Within r2SCAN ΔSCF on r2SCAN+rVV10 geometries, an O atom (in Cl3H3HfO4Ta; bonded to H and Ta) of the adsorbed product of the step Ta-O-H* + HfCl4 → Ta-O-HfCl3* + HCl (earlier: TaCl5 binds at O-H and loses Cl as HCl, then H2O replaces the grafted group's Cl with OH, releasing HCl (four times)) on α-cristobalite SiO2 (101) with silanol number α_OH = 4.9 nm⁻² (single silanols) (coverage 0.61 × 10¹⁴ cm⁻²) (remark: its lab check passed, but had no case like this; the product may have lower forms) is found to have a core-level O 1s binding energy (from the vacuum level of the adsorbate-free surface, calibrated to one measured line) of 538.53 eV, a core-level O 1s binding-energy shift (relative to the substrate's own line) of 0.56 eV, an initial-state part of the O 1s shift (relative to the substrate's own line) of 0.72 eV and a final-state (screening) part of the O 1s shift (relative to the substrate's own line) of -0.16 eV.
Within PBEsol ΔSCF on r2SCAN+rVV10 geometries, an O atom (bonded to C and Si; O-C 1.42 Å, O-Si 1.64 Å) of intact adsorbed Si(OEt)4 on amorphous HfO2 with a surface OH density of 6.7 nm⁻² (coverage 0.84 × 10¹⁴ cm⁻²) (remark: its lab check passed, but had no case like this; one small patch, and a learned potential made the glass; a bond of the surface opens) is found to have a core-level O 1s binding energy (from the vacuum level of the adsorbate-free surface, calibrated to one measured line) of 536.83 eV and a core-level O 1s binding-energy shift (relative to the substrate's own line) of 2.32 eV.
A surface O atom (bonded to H and Al, and to W of the adsorbate; 0.6 Å below the adsorbate-free surface's top heavy atom) beside reacted W(NtBu)2(NMe2)2 (turned into C12H31N4W (with H from the slab, on O)) on amorphous Al2O3 with a surface OH density of 7.2 nm⁻² (coverage 0.45 × 10¹⁴ cm⁻²) was studied in PBEsol ΔSCF on r2SCAN+rVV10 geometries (remark: its lab check passed, but had no case like this; one small patch, and a learned potential made the glass; the surface is metastable, as it has a lower form; other products may be lower), where its core-level O 1s binding energy (from the vacuum level of the adsorbate-free surface, calibrated to one measured line) equals 537.13 eV and its core-level O 1s binding-energy shift (relative to the substrate's own line) equals 1.09 eV.